Computed values

At the DFT (PBEsol) level, RbMgAgTe2 in I-4m2, No. 119 shows a static dielectric constant of 11. According to DFT (PBEsol), CsGaTe2 in P-1 has a static dielectric constant of 9. According to DFT (LDA), ordered Cs1.5Rb0.5Te in P-4m2, No. 115 has a static dielectric constant of 6. In the lab, BaTiO3 (P4mm) shows a static permittivity of 1200 (at 1 MHz). According to r²SCAN+D3(BJ)-ATM, BaTiO3 in R-3, No. 148 has a static dielectric constant of 16. According to DFT (PBEsol), K3VO4 in I-42m (-2% biaxial strain in the (001) plane) has a static dielectric constant of 6. At the DFT (PBEsol) level, Lu2CrO6 in I-42m, No. 121 (sheared by +3% between the [110] and [001] axes) shows a static dielectric constant of 13. According to DFT (r2SCAN), MgZn4O5 in I-4 has a static dielectric constant of 8. According to DFT (PBEsol), ScInN2 in C2/m has a static dielectric constant of 47.